DFT results

Task: estimate the PET-OMat-S (machine-learned potential) result for a neutral Ge vacancy in trigonal Ge2 Pd6 S1 (P31m, No. 157) (27-atom host supercell, chemical potentials taken from the elemental phases).
Answer: defect formation enthalpy ΔHf 1.8 eV

Q: What does DFT-r2SCAN give for tetragonal Ag1 Ru1 Sc1 Y1(110) surface (P4mm, No. 99) (d_slab = 4.7 Å)?
A: The computed band gap is 0.0 eV.